* α-cristobalite SiO2(101) with 4.9 Cl per nm², etch step (*O)3SiCl + Cl2(g) → (*O)2SiCl2 + *OCl (Cl2 breaking the Si-O back bond), 1.63 nm² cell: r2SCAN+rVV10 zero-point energy correction to the barrier relative to the adsorbed reactant -0.02 eV, zero-point vibrational energy (ZPVE) contribution to the transition state energy relative to isolated reactants 0.00 eV, ΔZPE_ads (before reaction) 0.02 eV, ZPE correction to the reaction energy (separated reactants → product) 0.01 eV
* 4H-SiC (P63mc), Rh on Si's site, 4H polytype, charge 0, spin 1/2, on the hexagonal site of Si, about Cs symmetry, nucleus: C with 4 Si at 1.88 to 1.89 Å, 4.76 Å from the atom with the most spin: HSE06 hybrid DFT principal ¹³C hyperfine coupling constant of smallest magnitude 13.1 MHz, intermediate-magnitude principal value of the ¹³C hyperfine tensor 13.1 MHz, largest-magnitude principal component of the carbon-13 HFC tensor 18.7 MHz, core-polarization correction to the ¹³C Fermi-contact hyperfine coupling -1.74 MHz
* interstitial hydrogen in amorphous indium gallium tin oxide (In:Ga:Sn = 4:1:1), 155-atom supercell, sample 2, E_F at the CBM, referenced to ½H2: r2SCAN meta-GGA (remark: a learned potential made the glass; not checked against measurements) min. E_f over sites (charge state +1) -1.65 eV, defect formation energy at the lowest-energy site (q = -1, only the hydride counted for q = -1) 0.97 eV
* thermal ALD of CuAl2 on Al/Cu-terminated θ-CuAl2(101) from [CuI]3, then Al(CH3)3, doses: 10 Pa for 2 s then 100 Pa for 10 s, with 5 s purges: a mean-field microkinetic model on rev-vdW-DF2 (worse than guessing on published processes) (remark: this model missed its lab check; growth may be false or begin too cold, as the functionals may put it too far downhill; growth from the precursor alone may be false; saturation is unsure, as dense layers rebuild the surface; no growth of CuAl2, with solid C favoured; not yet steady; a gap in growth may be false, as a full layer can jam in the model) net areal density of Al atoms added per cycle at 300 °C 0.059 atoms/nm², net areal density of Cu atoms added per cycle at 300 °C 0.035 atoms/nm²
* GaN (gallium nitride), (P_N–Mn_Ga) defect complex, charge 0, spin 2, about C3v symmetry, nucleus: Ga with 4 N at 1.92 to 1.96 Å, 3.25 Å from the atom with the most spin, mean of 6 alike: DD-PBE0 on HSE06 geometries (remark: the isotropic part lacks core polarization) Fermi contact term for ⁶⁹Ga 17.8 MHz, ⁶⁹Ga anisotropic hyperfine parameter b (A∥ = a + 2b) 1.06 MHz
* monoclinic HfO2 (P21/c), N on O's site next to Ti on Hf's site, charge +3, on the O site with 3 Hf at 2.04 to 2.14 Å, atom: N with 2 O at 1.44 to 1.46 Å, 1 Ti at 1.99 Å and 2 Hf at 2.47 to 2.81 Å, part of the defect: PBEsol ΔSCF on r2SCAN geometries (remark: such values missed their lab check) N 1s binding energy minus that of nitrogen substituting for oxygen in charge state -1 6.40 eV
* amorphous Al2O3 bearing 7.2 OH groups per square nanometer, O atom (bonded to H and P; accepting an H bond from O, donating an H bond to O) of intact adsorbed BuPO3H2, adsorbed at an areal density of 0.45/nm²: r2SCAN+rVV10 (remark: one small patch, and a learned potential made the glass; the surface is metastable, as it has a lower form) oxygen–hydrogen bond length 1.00 Å, oxygen–phosphorus bond length 1.59 Å, H···acceptor distance of the hydrogen bond accepted from O 1.81 Å, H···acceptor distance of the hydrogen bond donated to O 1.69 Å, height above the topmost non-hydrogen atom of the adsorbate-free surface -0.1 Å
* the reaction CH2CO* → CHCO* + H* on Cu(111): harmonic transition-state theory on rev-vdW-DF2 (remark: this method missed its lab check on barriers) log10 of the forward rate constant in s⁻¹ at 200 °C 4.2, log10 of the forward rate constant in s⁻¹ at 300 °C 5.7, log10 of the forward rate constant in s⁻¹ at 400 °C 6.8, log10 k_b (s⁻¹ per site, unit coverages) at 300 °C 4.7, log10 of the reactive sticking probability at 300 °C -6.9
* β-Si3N4(0001) passivated by 6.0 NH2 and 6.0 NH per nm², etch step (*N)2(*NH)SiF + HBr(g) → (*N)2SiBrF···*NH2 (HBr adding across the Si-N back bond (to *NH)), 1.50 nm² surface cell: r2SCAN+rVV10 (remark: not checked against measurements; a proton is already shared or passed in the adsorbed state) adsorption energy before reaction (negative if bound) -1.25 eV
* a 5-atom Co cluster on bare rutile TiO2(110), lowest form found, unreacted with the surface: r2SCAN+rVV10 (remark: this method missed its lab check; includes a change of depth between the clusters; depends on the slab's thickness) fragmentation energy into adsorbed clusters of 3 and 2 atoms 0.48 eV
* Ru(0001)-(2×2) with 0.25 ML of O in hcp sites, Cl atom (in Cl4W; bonded to W) of reacted WCl6 (split into Cl4W (on O and Ru) and 2 × Cl (on Ru)), adsorbed at an areal density of 0.99/nm²: PBEsol ΔSCF on r2SCAN+rVV10 geometries (remark: not checked against measurements; other products may be lower) Cl 2p3/2 binding energy shift relative to Cl bonded to W in gas-phase WCl6 (work function of the adsorbate-free surface added) -2.43 eV
* BaF2(111), reaction Ba* + 2 F* + PMe3(g) → Ba vacancy + BaF2(PMe3)(g) at a top Ba atom (originally bonded to 7 F), 1.48 nm² cell: r2SCAN+rVV10 (remark: not checked against measurements) overall reaction energy, normalised to the number of atoms removed 5.34 eV
* the reaction chd* → cyclo[CH2CHCHCHCHCH]* + H* on Rh(111) precovered with 1.9 (EtCp) per nm², 1.57 nm² cell, chd: 1,3-cyclohexadiene: harmonic transition-state theory on RPBE//rev-vdW-DF2 (remark: may be too fast, as any rise to the separated fragments isn't counted) log10 of the forward rate constant in s⁻¹ at 200 °C 7.5, log10 of the forward rate constant in s⁻¹ at 300 °C 8.5, log10 of the forward rate constant in s⁻¹ at 400 °C 9.2
* BN (boron nitride) (F-43m, #216), (S_N–C_B) defect complex, charge +1, spin 1/2, about C3v symmetry, nucleus: C with 3 N at 1.46 Å and 1 S at 1.99 Å, part of the defect and with the most spin: DD-PBE0 on HSE06 geometries ¹³C Fermi contact term a 111 MHz, anisotropic ¹³C HFC A_aniso (A∥ = A_iso + 2A_aniso) 65.4 MHz, spin-up minus spin-down electron count in the atom's Voronoi cell 0.486 electrons
* S adsorbed on clean Mo(211), coverage 16.5 nm⁻², reaction 1/2 S2(g) → S(surface), 0.97 nm² surface cell: RPBE//r2SCAN+rVV10 (remark: r2SCAN+rVV10 missed its lab check; a rebuilt layer, which a real surface needn't reach; r2SCAN+rVV10's magnetism here may be an artefact) avg. reaction energy, zero to current coverage -1.96 eV, average reaction energy from 12.4 per nm² to this coverage -1.04 eV
* Ni(cyclo[C(CHCH3)CHCHCHCH]) adsorbed on Ni-terminated δ-Ni2Si(100) (axes b < a < c) precovered with 15.3 Si per nm², surface cell area 1.05 nm²: optB88-vdW//rev-vdW-DF2 (remark: the same calculation in rev-vdW-DF2 missed its lab check on clean surfaces; it binds differently on the clean surface) ΔE_ads relative to the clean surface (positive = weaker adsorption) 0.50 eV
* the reaction Ir(PF3)* → Ir* + PF3* on Si-terminated IrSi(011) (axes b < a < c) precovered with 16.5 Si per nm², 1.57 nm² cell: optB88-vdW//rev-vdW-DF2 (remark: this method puts whole depositions too far uphill; the surface itself rearranges; the layer rearranges into a higher form than its reference, and a lower one may exist) reaction energy with each species adsorbed separately 0.72 eV
* oxygen interstitial in a-InGaZnO4, site whose relaxed geometry at charge 0 is a peroxide anion, neighbors Ga at 1.95 and 2.16 Å for one O, Zn at 1.99 Å and Ga at 2.03 Å for its partner, E_F at the bottom of the conduction band, ½O2 as reference: HISS (remark: a learned potential made the glass; not checked against measurements, and a related check on crystals missed; one site in one model; includes a lasting rearrangement of the glass) energy required to form the defect in charge state -2 -1.67 eV
* MgO (Fm-3m), Ti on Mg's site next to interstitial H, charge 0, C3v symmetry, local vibrational mode: the 2nd highest of 2, 2-fold degenerate: r2SCAN meta-GGA ν_harm 1553 cm^-1, harmonic frequency from the reduced set of displacements used to compare functionals 1569 cm^-1, harmonic frequency with the defect's H replaced by D 1120 cm^-1
* Cl2-induced oxidation in water of the Si–Ge linkage in a SiH2(GeH3)–GeH3 cluster representing SiGe, single-step oxidation in 1 M etchant, 3 extra water molecules treated explicitly: LC-ωPBE-D3(BJ)/SMD//B3LYP-D4 (remark: this method missed its lab check) reactant-complex free energy at 25 °C, referenced to the free reactants 28.2 kJ mol⁻¹, ΔG_TS vs. isolated reactants (Si–Cl + Ge–Cl formation, Si–Ge + Cl–Cl scission, T = 25 °C) 120.6 kJ mol⁻¹, Gibbs free energy of the product complex relative to the separated reactants at 25 °C -321.9 kJ mol⁻¹
* splitting of the silicon model compound SiF3-SiH2F at the Si-Si bond by the OH⁻ anion in water, 3 extra explicit H2O, [etchant] = 1 M, associative pathway: LC-ωPBE-D3(BJ)/SMD//B3LYP-D4 (remark: this method missed its lab check; no saddle was found, so a constrained structure stands in for it) first transition-state free energy referenced to the reactants at infinite separation (silicon–oxygen bond formation, 25 °C) 30.9 kJ mol⁻¹
* transition state of the gas-phase protolysis Ru(acac)2(CO)2 + HI → Ru(acac)I(CO)2 + Hacac, singlet path; Hacac: acetylacetone (enol), acac: acetylacetonate: ωB97X-V distance between the H and O atoms of the bond being made 1.01 Å, Mayer's bond order for the nascent hydrogen-oxygen bond 0.80
* an O vacancy with added 2 F near the interface of amorphous HfO2 on amorphous SiO2 (model 2), 0.3 Å into the amorphous HfO2 from interface 1: HSE06 hybrid DFT (remark: one site in one model; not checked against measurements) E_B (bound if positive) relative to 2 separate interstitial F atoms at 5.5 Å in a-SiO2, for E_F = E_CBM(a-HfO2) 1.13 eV
* regular Si-O bond near the interface of HfO2/nitrided SiO2 on Si(001), 1.4 Å into the amorphous SiO2 from interface 2, the first interface of SiO2 with HfO2, total charge 0, reaction: Si-O + H2 → Si-H + H-O: HISS (remark: one path at one site in one model; an end point may not be fully relaxed; not checked against measurements) transition-state energy, E_TS, with the bare neutral site and H2 in the gas phase as the energy zero 2.33 eV, formation energy of the final state from the neutral site and gas-phase H2 1.73 eV
* InP (indium phosphide), (H_i–Se_P) defect complex, charge 0, C3v symmetry, local vibrational mode: the 2nd highest of 2 found about its light atoms, a bend or wag of H across its bond to In, 2-fold degenerate: r2SCAN meta-GGA ν_harm 702 cm^-1, harmonic frequency calculated in the 64-atom host supercell with one k-point 691 cm^-1, harmonic frequency with the defect's H replaced by D 507 cm^-1
* aqueous reaction SiF2NH(SiH2NH) (ring cluster model of silicon nitride) + H3PO4 with Si–N cleavage at SiF2-NH, 3 extra explicit H2O, [etchant] = 1 M, associative pathway: ωB97M-V/C-PCM//B3LYP-D4 (remark: this method missed its lab check; the change with temperature is unreliable; ωB97M-V's Si-N barriers are far below those from measured etch rates) common logarithm of the transition-state theory (TST) rate per bond per second in 1 molar etchant at 80 °C 6.1, common logarithm of the transition-state theory (TST) rate per bond per second in 1 molar etchant at 160 °C 5.7
* a 4-atom Al cluster on bare C54-TiSi2(001), lowest form found, unreacted with the surface: r2SCAN+rVV10 (remark: this method missed its lab check; the thin slab distorts; the surface is metastable, as it has a lower form) E_form per atom (vs. bulk metal) -0.04 eV, mean adsorption energy per atom relative to free atoms (positive = exothermic) 3.78 eV, fragmentation energy into adsorbed clusters of 2 and 2 atoms 0.37 eV
* transition state for the gas-phase protolysis reaction Al(CH3)I2 + HI → AlI3 + CH4, reaction path with spin multiplicity 1: ωB97X-D3(BJ) r(Al–C) for the bond being broken 2.01 Å, Mayer bond order of the scissile aluminum–carbon bond 0.90, r(H–I) for the bond being broken 1.77 Å, Mayer bond order of the scissile hydrogen–iodine bond 0.63, distance between the Al and I atoms of the bond being made 2.73 Å, Mayer's bond order for the nascent aluminum-iodine bond 0.56
* wurtzite Al0.75Sc0.25N with O on 6.25% of the anion sites and compensating vacancies on 2.08% of the cation sites, (0001) film at -2% biaxial strain, one quasi-random Al35Sc12N45O3 cell, uniform polarization reversal through the layered hexagonal structure: HSE06 on r2SCAN+rVV10 geometries theoretical energy gap (at the transition state) 3.1 eV
* amorphous In-Ga oxide (In:Ga = 3:1), O atom (bonded to 4 In; 2.28 Å from the defect) at an O vacancy (charge +2; the missing O was bonded to 4 In; nearest metals In at 2.1 Å, In at 2.2 Å, In at 2.4 Å, In at 2.6 Å and In at 3.5 Å): r2SCAN meta-GGA (remark: such values missed their lab check; a learned potential made the glass; the structure isn't a minimum in HSE06) ¹⁷O C_Q 3.16 MHz, EFG asymmetry parameter η 0.19
* tetragonal (P42/nmc) phase of ZrO2 doped with Tb on 12.5% of cation sites, with 3.12% of the O sites vacant for charge compensation, cell and ions relaxed to zero stress, single Zr28Tb4O62 SQS cell: r2SCAN+rVV10 (remark: this method missed its lab check; a more distorted form of the stress-free polar phase is lower) energy above the polar orthorhombic phase (Pca2_1) -54.5 meV per formula unit
* Ge-doped AlAs (F-43m, 6.8×10²⁰ cm⁻³, 3.12% of As sites substituted), neutral dopants on a regular lattice, r2SCAN cell of the dopant-free crystal, SOC off: TASK on r2SCAN geometries (remark: not checked against measurements) E_V − E_F 0.109 eV, E_CBM − E_F 2.387 eV